Computed values

Cs2SeSO5 (P1) by GGA-PBEsol (remark: doubtful) -> electron band mass 3.39 m_0
InGa3AlSb5 (R3m, no. 160), (0001) plane strained biaxially by +1% by r²SCAN -> strain perpendicular to the (0001) plane -0.480 %